DFT results

Si: the Si(001) surface with 1 Br, 1 P and 1 Si added, structure 528bdc
functional: DFT (r2SCAN)
relative energy (starting structure = 0): -0.36 eV